Relaxed structures from a DFT study of an ordered monolayer of the carboxylic acid C11H5F17O2 (R-COOH → RCOO* + H*, R = 1H,1H,2H,2H-perfluorodecyl, H* on a surface anion) on bare tetragonal SrTiO3(001), SrO-ended

They can include metastable forms, forms that only their symmetry keeps from distorting, and reference structures, such as a clean host or a free molecule. Many lattices were held, and may come from another functional. Learned potentials proposed many of the starting structures, and made any amorphous part.

A slab (22 C, 34 F, 10 H, 46 O, 18 Sr and 12 Ti atoms), relaxed in rev-vdW-DF2 with the first 30 atoms held:
142
Lattice="-5.5023 11.0046 0 -5.5023 -5.5023 0 0 0 42" pbc="T T F"
O -5.509 0.001 1
O -0.007 0.001 1
O -8.251 2.752 1
O -2.748 2.752 1
O -5.509 5.503 1
O -8.251 8.255 1
Sr -5.506 -2.748 1.193
Sr -8.254 0.002 1.193
Sr -2.751 0.002 1.193
Sr -5.506 2.754 1.193
Sr -8.254 5.505 1.193
Sr -5.506 8.256 1.193
O -4.192 -4.062 2.95
Ti -2.753 -2.749 2.918
Ti -5.504 0.002 2.918
Ti -0.002 0.002 2.918
O -4.192 1.441 2.95
Ti -8.255 2.753 2.918
Ti -2.753 2.753 2.918
Ti -5.504 5.505 2.918
O -4.192 6.943 2.95
O -6.817 -1.438 2.958
O -4.065 -1.311 2.951
O -6.943 1.313 2.957
O -1.441 1.313 2.957
O -6.817 4.064 2.958
O -9.568 4.192 2.951
O -4.065 4.192 2.951
O -6.943 6.816 2.957
O -6.817 9.567 2.958
O -5.467 -0.048 4.944
O -0.026 0.004 4.934
O -8.263 2.767 4.912
O -5.479 5.458 4.929
Sr -5.452 8.246 4.945
Sr -5.503 -2.737 4.977
O -2.801 -2.691 4.962
Sr -8.238 0.048 4.958
Sr -2.76 0.009 4.962
Sr -5.544 2.758 4.966
O -2.773 2.777 4.975
Sr -8.251 5.45 4.958
O -6.779 1.486 6.849
Ti -2.757 2.764 6.848
O -6.783 7.009 6.846
Ti -8.252 8.25 6.83
O -1.284 1.497 6.934
O -9.746 4.014 6.889
O -6.992 4.231 6.918
O -9.51 6.777 6.913
O -4.021 6.764 6.872
Ti -5.5 -5.497 6.98
O -7.011 -1.274 6.967
O -1.507 -1.282 6.975
Ti -5.513 0.004 7.033
O -4.006 1.28 6.952
Ti -8.262 2.732 6.956
Ti -5.511 5.497 6.987
O -4.219 -1.506 7.079
O -4.22 3.992 7.071
Sr -5.496 8.232 8.74
Sr -2.708 0.064 8.799
Sr -5.606 2.724 8.841
Sr -8.273 5.456 8.763
O -5.557 5.63 8.838
Sr -2.789 5.569 8.843
Sr -5.489 -2.783 8.9
O -5.598 0.107 8.88
O -8.285 2.707 8.861
O -10.977 5.493 8.86
O -8.121 7.983 9.042
O -2.569 2.57 9.082
H -2.777 -2.462 9.85
H -2.913 3.049 9.88
O -2.964 -1.108 10.971
O -3.524 4.392 10.96
F -7.329 4.813 11.106
O -4.977 -2.068 11.29
O -5.174 2.897 11.299
C -4.072 -1.248 11.61
C -4.541 3.95 11.605
F -9.536 5.96 11.659
F -6.962 6.698 12.217
H -6.178 0.495 12.361
C -7.354 5.387 12.389
H -3.709 0.587 12.666
C -8.884 5.39 12.726
H -4.65 5.783 12.729
C -4.246 -0.358 12.84
F -9.292 4.085 12.821
C -4.954 4.733 12.847
H -6.254 -1.076 13.189
C -5.718 -0.115 13.155
F -6.018 -4.31 13.279
H -6.744 3.566 13.264
C -6.419 4.616 13.28
H -3.742 -0.869 13.68
H -4.342 4.326 13.668
F -8.062 1.391 13.788
F -8.863 7.436 13.933
C -9.304 6.148 14.026
C -5.348 -4.848 14.337
H -6.533 4.993 14.307
F -5.395 1.888 14.426
C -5.929 0.61 14.464
F -5.757 10.368 14.509
C -7.44 0.717 14.818
F -7.922 -0.567 14.864
F -2.439 2.114 15.024
F -8.663 5.544 15.078
F -5.359 -2.717 15.374
F -5.314 -0.033 15.523
F -9.652 2.862 15.488
C -5.716 -4.011 15.615
F -4.591 6.188 15.557
C -1.736 1.483 16.01
F -2.184 0.198 16.109
C -7.876 1.414 16.15
C -3.925 7.21 16.179
F -7.22 2.604 16.29
F -6.637 7.635 16.428
F -5 -4.478 16.681
F -4.049 3.36 16.804
F -7.553 0.612 17.205
F -6.857 -2.114 17.428
C -2.016 2.196 17.383
F -5.818 9.385 17.52
C -4.551 7.364 17.604
C -5.981 8.032 17.561
F -4.243 1.352 17.684
C -3.521 2.491 17.693
F -3.268 -2.223 17.773
F -4.653 6.127 18.172
F -1.552 1.398 18.388
F -9.234 2.636 18.372
F -7.35 6.4 18.628
C -6.889 7.673 18.781
F -3.598 3.044 18.926
C -2.628 -2.391 18.952
F -2.254 -1.185 19.426
F -3.484 -2.953 19.835
F -6.151 7.746 19.93

A slab (11 C, 17 F, 5 H, 30 O, 12 Sr and 8 Ti atoms), relaxed in rev-vdW-DF2 with the first 20 atoms held:
83
Lattice="5.5023 0 0 0 11.0046 0 0 0 42" pbc="T T F"
O 5.495 0.001 1
O 2.754 2.752 1
O 5.495 5.503 1
O 2.754 8.255 1
Sr 2.751 0.003 1.193
Sr 5.499 2.754 1.193
Sr 2.751 5.505 1.193
Sr 5.499 8.256 1.193
Ti 5.501 0.002 2.918
O 1.31 1.441 2.95
Ti 2.749 2.753 2.918
Ti 5.501 5.505 2.918
O 1.31 6.943 2.95
Ti 2.749 8.256 2.918
O 4.061 1.313 2.957
O 4.188 4.064 2.958
O 1.437 4.192 2.951
O 4.061 6.816 2.957
O 4.188 9.567 2.958
O 1.437 9.694 2.951
O 0.016 5.505 4.904
Sr 2.745 5.485 4.944
Sr 0.009 8.204 4.945
O 2.737 8.291 4.922
Sr 2.745 0.014 4.968
O 0.023 0.062 4.99
O 2.738 2.673 4.958
Sr 5.482 2.8 4.964
O 4.006 4.251 6.845
Ti 5.502 0.002 6.861
O 1.247 4 6.896
Ti 5.496 5.487 6.929
O 1.495 6.76 6.872
O 4.246 6.998 6.852
Ti 2.755 8.238 6.941
O 1.255 9.527 6.939
O 4.037 9.749 6.913
Ti 2.747 2.748 7.042
O 1.476 1.234 7.12
O 4.263 1.475 7.05
Sr 2.758 5.534 8.741
Sr 0.002 8.177 8.734
Sr 5.484 2.888 8.846
O 5.476 5.532 8.832
O 2.768 8.201 8.849
O 2.812 2.954 8.896
Sr 2.766 10.865 8.852
O 5.391 10.694 9.107
H 0.098 0.249 9.897
O 0.593 1.696 10.984
O 2.464 0.467 11.257
F 1.848 5.141 11.397
C 1.75 1.485 11.487
F 5.284 4.303 11.485
F 0.727 7.606 11.491
F 4.218 6.676 11.65
H 3.076 3.104 11.782
C 0.86 4.664 12.262
F 4.223 9.174 12.271
C 2.353 2.549 12.403
C 5.297 7.107 12.372
C 1.377 3.509 13.101
C 0.411 5.887 13.127
H 2.95 2.035 13.17
C 4.73 8.322 13.209
H 0.49 2.971 13.468
F 1.339 9.427 13.468
F 4.816 0.288 13.641
F 1.506 6.333 13.815
H 1.885 3.949 13.975
F 4.981 5.435 14.03
F 3.708 7.848 13.977
C 0.197 9.124 14.143
C 5.08 10.462 14.686
F 1.523 0.806 14.98
F 0.496 8.326 15.213
F 3.91 10.164 15.333
F 4.603 2.231 15.543
C 0.488 0.257 15.683
C 5.253 1.427 16.42
F 0.997 10.448 16.65
F 0.673 2.169 17.075
F 4.364 0.955 17.318

A slab (11 C, 17 F, 5 H, 30 O, 12 Sr and 8 Ti atoms), relaxed in rev-vdW-DF2 with the first 20 atoms held:
83
Lattice="5.5023 0 0 0 11.0046 0 0 0 42" pbc="T T F"
O 5.495 0.001 1
O 2.754 2.752 1
O 5.495 5.503 1
O 2.754 8.255 1
Sr 2.751 0.003 1.193
Sr 5.499 2.754 1.193
Sr 2.751 5.505 1.193
Sr 5.499 8.256 1.193
Ti 5.501 0.002 2.918
O 1.31 1.441 2.95
Ti 2.749 2.753 2.918
Ti 5.501 5.505 2.918
O 1.31 6.943 2.95
Ti 2.749 8.256 2.918
O 4.061 1.313 2.957
O 4.188 4.064 2.958
O 1.437 4.192 2.951
O 4.061 6.816 2.957
O 4.188 9.567 2.958
O 1.437 9.694 2.951
O 2.745 2.679 4.949
O 0.006 5.513 4.911
Sr 2.747 5.488 4.948
O 2.745 8.287 4.931
O 0.021 0.048 4.985
Sr 2.745 0.012 4.966
Sr 5.479 2.801 4.958
Sr 0.006 8.203 4.954
Ti 5.497 0.008 6.852
O 1.25 3.998 6.871
O 4.008 4.254 6.866
Ti 0.001 5.49 6.936
O 1.5 6.761 6.874
O 4.251 6.995 6.896
O 4.04 9.745 6.924
O 4.254 1.472 7.022
Ti 2.738 2.751 7.029
Ti 2.753 8.244 6.957
O 1.255 9.531 6.952
O 1.469 1.234 7.093
Sr 2.761 5.528 8.746
Sr 5.467 2.885 8.834
O 0.042 5.497 8.846
Sr 0.009 8.192 8.756
Sr 2.759 10.895 8.843
O 2.784 2.921 8.884
O 2.745 8.209 8.863
O 5.356 10.743 9.101
H 0.108 0.23 9.915
O 0.508 1.931 11.066
O 2.121 0.364 11.198
F 4.811 6.97 11.228
F 4.107 4.456 11.436
C 1.622 1.489 11.506
H 1.517 4.102 11.6
F 2.233 6.525 11.638
F 4.841 9.334 11.841
H 3.491 2.174 12.228
C 2.432 2.333 12.485
C 2.075 3.826 12.509
C 4.364 7.091 12.522
C 3.332 4.656 12.581
C 3.095 6.192 12.668
F 2.827 8.928 12.665
C 4.147 8.643 12.797
F 5.337 6.609 13.342
H 1.433 4.089 13.365
H 2.291 1.895 13.484
F 4.953 0.408 13.61
F 4.112 4.287 13.659
F 2.497 6.473 13.861
F 0.53 8.973 14.195
C 4.677 9.122 14.194
C 4.353 10.614 14.54
F 3.002 10.798 14.491
F 4.133 8.332 15.17
F 0.287 2.207 15.438
F 3.623 2.146 15.837
C 4.825 0.064 15.967
C 4.821 1.616 16.174
F 0.593 10.638 16.219
F 3.986 10.528 16.897
F 5.059 1.879 17.479

A slab (11 C, 17 F, 5 H, 30 O, 12 Sr and 8 Ti atoms), relaxed in rev-vdW-DF2 with the first 20 atoms held:
83
Lattice="5.5023 0 0 0 11.0046 0 0 0 42" pbc="T T F"
O 5.495 0.001 1
O 2.754 2.752 1
O 5.495 5.503 1
O 2.754 8.255 1
Sr 2.751 0.003 1.193
Sr 5.499 2.754 1.193
Sr 2.751 5.505 1.193
Sr 5.499 8.256 1.193
Ti 5.501 0.002 2.918
O 1.31 1.441 2.95
Ti 2.749 2.753 2.918
Ti 5.501 5.505 2.918
O 1.31 6.943 2.95
Ti 2.749 8.256 2.918
O 4.061 1.313 2.957
O 4.188 4.064 2.958
O 1.437 4.192 2.951
O 4.061 6.816 2.957
O 4.188 9.567 2.958
O 1.437 9.694 2.951
O 0.022 5.509 4.905
Sr 2.742 5.496 4.949
O 2.731 8.297 4.93
O 0.031 0.047 4.987
Sr 2.751 0.011 4.97
O 2.727 2.671 4.95
Sr 5.486 2.807 4.964
Sr 0.009 8.201 4.951
Ti 0.009 0.004 6.848
O 4.008 4.242 6.822
O 1.254 4.009 6.909
Ti 5.492 5.485 6.939
O 1.482 6.77 6.901
O 4.235 6.995 6.851
O 4.056 9.743 6.936
O 4.257 1.462 7.022
Ti 2.752 2.753 7.028
Ti 2.754 8.241 6.962
O 1.266 9.54 6.964
O 1.47 1.239 7.112
Sr 2.763 5.516 8.75
Sr 5.49 8.18 8.743
Sr 5.484 2.863 8.85
O 5.421 5.513 8.831
O 2.833 2.93 8.88
O 2.777 8.205 8.863
Sr 2.797 10.915 8.851
O 5.351 10.752 9.151
H 0.252 0.125 9.968
O 1.952 0.692 11.05
F 1.475 5.049 11.193
O 0.459 2.363 11.261
C 1.592 1.834 11.488
F 0.172 7.221 11.475
H 3.402 2.943 11.628
F 2.182 8.053 11.918
F 3.384 5.499 12.188
F 5.441 9.604 12.221
C 2.617 2.604 12.325
C 2.079 5.103 12.444
C 1.049 7.565 12.489
H 3.122 1.89 12.993
C 2.031 3.765 13.143
C 0.287 8.744 13.226
C 1.397 6.257 13.272
H 0.977 3.554 13.377
F 5.455 0.628 13.809
F 0.238 5.779 13.822
F 4.65 8.237 13.778
F 2.251 9.962 13.84
H 2.576 3.894 14.093
F 2.255 6.578 14.291
C 1.047 9.555 14.33
C 0.274 10.82 14.854
F 2.107 1.304 15.233
F 1.248 8.727 15.399
F 4.626 10.401 15.465
F 5.088 2.572 15.65
C 1.075 0.687 15.882
C 0.226 1.81 16.569
F 1.587 10.909 16.874
F 1.062 2.606 17.275
F 4.818 1.286 17.415
